Simulation summary

We ran r2SCAN on Ag2Ga2S3Te (C2) (-3% biaxial strain in the (001) plane) and found that its strain energy is 9.062 meV atom⁻¹ and its average in-plane stress (tensile positive) is -2.046 GPa.
When In5PAs2Sb2 (Imm2) is calculated with r²SCANh, the theoretical VBM–CBM gap is 0.46 eV.